First-principles data

Crystal & Space group & Case & Functional & Remark & min. B-N distance at max. stress (neighbors defined at zero strain) [Å] & Length of the longest original B–N bond at the stress maximum [Å] \\
\hline
boron nitride (BN) & #194 & layered hexagonal form, [2$\bar{1}$$\bar{1}$0] tension, lateral stresses zero & r2SCAN+rVV10 & past the first instability in r2SCAN+rVV10 & 1.38 & 1.85 \\